First-principles data

## Pb3V2O8 (C2/c)
r2SCAN+rVV10 results
pressure derivative of the average refractive index (dn/dP): 20.86 10⁻³ per GPa
maximum stress-optic coefficient: 35.5 per TPa
maximum acousto-optical figure of merit n⁶p²/(ρv³) for longitudinal sound waves: 48.43 10⁻¹⁵ s³/kg
Brillouin figure (n⁷p²/ρv)_max: 769.4 10⁻⁹ m² s/kg

## NaBeP (P4/nmm, #129)
r2SCAN+rVV10 results
pressure derivative of the average refractive index (dn/dP): -0.51 10⁻³ per GPa
maximum stress-optic coefficient: 23.01 per TPa
maximum acousto-optical figure of merit n⁶p²/(ρv³) for longitudinal sound waves: 8.57 10⁻¹⁵ s³/kg
Brillouin figure (n⁷p²/ρv)_max: 568 10⁻⁹ m² s/kg

## rubidium bisulfide (R3m, #160)
r²SCAN results
pressure derivative of the average refractive index (dn/dP): 35.18 10⁻³ per GPa
maximum stress-optic coefficient: 13.43 per TPa
maximum acousto-optical figure of merit n⁶p²/(ρv³) for longitudinal sound waves: 28.39 10⁻¹⁵ s³/kg
Brillouin figure (n⁷p²/ρv)_max: 266.6 10⁻⁹ m² s/kg

## NaInSe2 (R-3m)
r2SCAN+rVV10 results
pressure derivative of the average refractive index (dn/dP): 1.75 10⁻³ per GPa
maximum stress-optic coefficient: 12.05 per TPa
maximum acousto-optical figure of merit n⁶p²/(ρv³) for longitudinal sound waves: 12.64 10⁻¹⁵ s³/kg
Brillouin figure (n⁷p²/ρv)_max: 180 10⁻⁹ m² s/kg

## RbAsSe2 (Cc, #9)
r2SCAN+rVV10 results
pressure derivative of the average refractive index (dn/dP): 81.86 10⁻³ per GPa
maximum acousto-optical figure of merit n⁶p²/(ρv³) for longitudinal sound waves: 250.3 10⁻¹⁵ s³/kg
Brillouin figure (n⁷p²/ρv)_max: 3144.8 10⁻⁹ m² s/kg

## K2MgCl4 (I4/mmm, #139)
r²SCAN results
pressure derivative of the average refractive index (dn/dP): 13.94 10⁻³ per GPa
maximum stress-optic coefficient: 3.91 per TPa
maximum acousto-optical figure of merit n⁶p²/(ρv³) for longitudinal sound waves: 3.71 10⁻¹⁵ s³/kg
Brillouin figure (n⁷p²/ρv)_max: 120.7 10⁻⁹ m² s/kg

## PbZrS3 (Pnma, #62)
r2SCAN+rVV10 results
pressure derivative of the average refractive index (dn/dP): 14.74 10⁻³ per GPa
maximum stress-optic coefficient: 35.9 per TPa
maximum acousto-optical figure of merit n⁶p²/(ρv³) for longitudinal sound waves: 34.84 10⁻¹⁵ s³/kg
Brillouin figure (n⁷p²/ρv)_max: 2576 10⁻⁹ m² s/kg

## K3Cu3P2 (R-3m, #166)
r2SCAN+rVV10 results
pressure derivative of the average refractive index (dn/dP): 44.56 10⁻³ per GPa
maximum stress-optic coefficient: 103.8 per TPa
maximum acousto-optical figure of merit n⁶p²/(ρv³) for longitudinal sound waves: 188.88 10⁻¹⁵ s³/kg
Brillouin figure (n⁷p²/ρv)_max: 1784.7 10⁻⁹ m² s/kg

## potassium bromate (R3m, #160)
r2SCAN+rVV10 results
pressure derivative of the average refractive index (dn/dP): 31.27 10⁻³ per GPa
maximum stress-optic coefficient: 16.5 per TPa
maximum acousto-optical figure of merit n⁶p²/(ρv³) for longitudinal sound waves: 39.76 10⁻¹⁵ s³/kg
Brillouin figure (n⁷p²/ρv)_max: 653.1 10⁻⁹ m² s/kg

## BaPbF6 (C2/m)
r2SCAN+rVV10 results
pressure derivative of the average refractive index (dn/dP): 9.45 10⁻³ per GPa
maximum stress-optic coefficient: 22.7 per TPa
maximum acousto-optical figure of merit n⁶p²/(ρv³) for longitudinal sound waves: 12.1 10⁻¹⁵ s³/kg
Brillouin figure (n⁷p²/ρv)_max: 131.7 10⁻⁹ m² s/kg

## BaBr2F (C2/m)
r2SCAN+rVV10 results
pressure derivative of the average refractive index (dn/dP): 31.04 10⁻³ per GPa
maximum stress-optic coefficient: 67.34 per TPa
maximum acousto-optical figure of merit n⁶p²/(ρv³) for longitudinal sound waves: 143.7 10⁻¹⁵ s³/kg
Brillouin figure (n⁷p²/ρv)_max: 2299 10⁻⁹ m² s/kg

## calcium titanium trioxide (Pnma, #62)
LDA results
pressure derivative of the average refractive index (dn/dP): -1.18 10⁻³ per GPa
maximum stress-optic coefficient: 4.79 per TPa
maximum acousto-optical figure of merit n⁶p²/(ρv³) for longitudinal sound waves: 0.57 10⁻¹⁵ s³/kg
Brillouin figure (n⁷p²/ρv)_max: 52.3 10⁻⁹ m² s/kg

## LiAgBr2 (P-4m2, #115)
r²SCAN results
pressure derivative of the average refractive index (dn/dP): 19.82 10⁻³ per GPa
maximum stress-optic coefficient: 69.82 per TPa
maximum acousto-optical figure of merit n⁶p²/(ρv³) for longitudinal sound waves: 23 10⁻¹⁵ s³/kg
Brillouin figure (n⁷p²/ρv)_max: 340.8 10⁻⁹ m² s/kg

## indium(II) sulfide (Pbca, #61)
r2SCAN+rVV10 results
pressure derivative of the average refractive index (dn/dP): 198.64 10⁻³ per GPa
maximum stress-optic coefficient: 131.08 per TPa
maximum acousto-optical figure of merit n⁶p²/(ρv³) for longitudinal sound waves: 1006.44 10⁻¹⁵ s³/kg
Brillouin figure (n⁷p²/ρv)_max: 6116 10⁻⁹ m² s/kg

## rock-salt caesium hydride
r2SCAN+rVV10 results
pressure derivative of the average refractive index (dn/dP): 46.01 10⁻³ per GPa
maximum stress-optic coefficient: 22.6 per TPa
maximum acousto-optical figure of merit n⁶p²/(ρv³) for longitudinal sound waves: 36.69 10⁻¹⁵ s³/kg
Brillouin figure (n⁷p²/ρv)_max: 310.1 10⁻⁹ m² s/kg

## caesium hexafluorobismuthate (R-3, #148)
r2SCAN+rVV10 results
pressure derivative of the average refractive index (dn/dP): 26.04 10⁻³ per GPa
maximum acousto-optical figure of merit n⁶p²/(ρv³) for longitudinal sound waves: 21.7 10⁻¹⁵ s³/kg
Brillouin figure (n⁷p²/ρv)_max: 153.6 10⁻⁹ m² s/kg

## KYTe2 (R-3m, #166)
r2SCAN+rVV10 results
pressure derivative of the average refractive index (dn/dP): 25.71 10⁻³ per GPa
maximum stress-optic coefficient: 10.3 per TPa
maximum acousto-optical figure of merit n⁶p²/(ρv³) for longitudinal sound waves: 18.44 10⁻¹⁵ s³/kg
Brillouin figure (n⁷p²/ρv)_max: 614.4 10⁻⁹ m² s/kg

## CaSbSe2I (C2/m)
r2SCAN+rVV10 results
pressure derivative of the average refractive index (dn/dP): 46.37 10⁻³ per GPa
maximum stress-optic coefficient: 55.2 per TPa
maximum acousto-optical figure of merit n⁶p²/(ρv³) for longitudinal sound waves: 142.69 10⁻¹⁵ s³/kg
Brillouin figure (n⁷p²/ρv)_max: 3094.3 10⁻⁹ m² s/kg

## NaBrF4 (I4/mcm)
r2SCAN+rVV10 results
pressure derivative of the average refractive index (dn/dP): 11.58 10⁻³ per GPa
maximum stress-optic coefficient: 15.4 per TPa
maximum acousto-optical figure of merit n⁶p²/(ρv³) for longitudinal sound waves: 5.76 10⁻¹⁵ s³/kg
Brillouin figure (n⁷p²/ρv)_max: 137.8 10⁻⁹ m² s/kg

## delafossite AgLuO2
r2SCAN+rVV10 results
pressure derivative of the average refractive index (dn/dP): 4.83 10⁻³ per GPa
maximum stress-optic coefficient: 17.2 per TPa
maximum acousto-optical figure of merit n⁶p²/(ρv³) for longitudinal sound waves: 4.21 10⁻¹⁵ s³/kg

## RbBiMo2O8 (Pccm)
r2SCAN+rVV10 results
pressure derivative of the average refractive index (dn/dP): 20.99 10⁻³ per GPa
maximum stress-optic coefficient: 16.28 per TPa
maximum acousto-optical figure of merit n⁶p²/(ρv³) for longitudinal sound waves: 30.1 10⁻¹⁵ s³/kg
Brillouin figure (n⁷p²/ρv)_max: 587.3 10⁻⁹ m² s/kg

## strontium hydride iodide (P4/nmm, #129)
r2SCAN+rVV10 results
pressure derivative of the average refractive index (dn/dP): 61.83 10⁻³ per GPa
maximum stress-optic coefficient: 46.23 per TPa
maximum acousto-optical figure of merit n⁶p²/(ρv³) for longitudinal sound waves: 207.5 10⁻¹⁵ s³/kg
Brillouin figure (n⁷p²/ρv)_max: 632 10⁻⁹ m² s/kg

## Ba2PdH6 (C2/m)
r2SCAN+rVV10 results
pressure derivative of the average refractive index (dn/dP): 28.19 10⁻³ per GPa
maximum acousto-optical figure of merit n⁶p²/(ρv³) for longitudinal sound waves: 52.15 10⁻¹⁵ s³/kg
Brillouin figure (n⁷p²/ρv)_max: 803 10⁻⁹ m² s/kg

## PbFCl-type barium hydride chloride
r²SCAN results
pressure derivative of the average refractive index (dn/dP): 14.37 10⁻³ per GPa
maximum stress-optic coefficient: 5.56 per TPa
maximum acousto-optical figure of merit n⁶p²/(ρv³) for longitudinal sound waves: 7.40 10⁻¹⁵ s³/kg
Brillouin figure (n⁷p²/ρv)_max: 157.6 10⁻⁹ m² s/kg

## Ca3PCl3 (Pm-3m)
r2SCAN+rVV10 results
pressure derivative of the average refractive index (dn/dP): 13.38 10⁻³ per GPa
maximum stress-optic coefficient: 13.8 per TPa
maximum acousto-optical figure of merit n⁶p²/(ρv³) for longitudinal sound waves: 7.46 10⁻¹⁵ s³/kg

## Rb2GeTe2Se (C2/m, #12)
r2SCAN+rVV10 results
pressure derivative of the average refractive index (dn/dP): 98.67 10⁻³ per GPa
maximum stress-optic coefficient: 168.3 per TPa
maximum acousto-optical figure of merit n⁶p²/(ρv³) for longitudinal sound waves: 585.19 10⁻¹⁵ s³/kg
Brillouin figure (n⁷p²/ρv)_max: 1689.2 10⁻⁹ m² s/kg

## Cs2ZnH4 (Pnma)
r2SCAN+rVV10 results
pressure derivative of the average refractive index (dn/dP): 32.10 10⁻³ per GPa
maximum stress-optic coefficient: 4.1 per TPa
maximum acousto-optical figure of merit n⁶p²/(ρv³) for longitudinal sound waves: 21.87 10⁻¹⁵ s³/kg
Brillouin figure (n⁷p²/ρv)_max: 218.8 10⁻⁹ m² s/kg

## monoclinic CsSnCl3 (P21/c)
r2SCAN+rVV10 results
pressure derivative of the average refractive index (dn/dP): 85.46 10⁻³ per GPa
maximum stress-optic coefficient: 115.6 per TPa
maximum acousto-optical figure of merit n⁶p²/(ρv³) for longitudinal sound waves: 473.61 10⁻¹⁵ s³/kg
Brillouin figure (n⁷p²/ρv)_max: 1914.5 10⁻⁹ m² s/kg

## NaIO3 (Pnma)
r2SCAN+rVV10 results
pressure derivative of the average refractive index (dn/dP): 24.60 10⁻³ per GPa
maximum stress-optic coefficient: 44.89 per TPa
maximum acousto-optical figure of merit n⁶p²/(ρv³) for longitudinal sound waves: 92.4 10⁻¹⁵ s³/kg
Brillouin figure (n⁷p²/ρv)_max: 523.8 10⁻⁹ m² s/kg

## Zn2SbP2I (C2/c)
r2SCAN+rVV10 results
pressure derivative of the average refractive index (dn/dP): 11.25 10⁻³ per GPa
maximum stress-optic coefficient: 17.42 per TPa
maximum acousto-optical figure of merit n⁶p²/(ρv³) for longitudinal sound waves: 9.22 10⁻¹⁵ s³/kg
Brillouin figure (n⁷p²/ρv)_max: 902 10⁻⁹ m² s/kg

## Cs2Br3Cl3 (Pmc21)
r2SCAN+rVV10 results
pressure derivative of the average refractive index (dn/dP): 60.83 10⁻³ per GPa
maximum stress-optic coefficient: 178.4 per TPa
maximum acousto-optical figure of merit n⁶p²/(ρv³) for longitudinal sound waves: 185.68 10⁻¹⁵ s³/kg
Brillouin figure (n⁷p²/ρv)_max: 1788.2 10⁻⁹ m² s/kg

## ferroelectric rubidium dihydrogen orthophosphate (Fdd2, #43)
r²SCAN results
pressure derivative of the average refractive index (dn/dP): 14.32 10⁻³ per GPa
maximum stress-optic coefficient: 21.25 per TPa
maximum acousto-optical figure of merit n⁶p²/(ρv³) for longitudinal sound waves: 8.00 10⁻¹⁵ s³/kg
Brillouin figure (n⁷p²/ρv)_max: 152.7 10⁻⁹ m² s/kg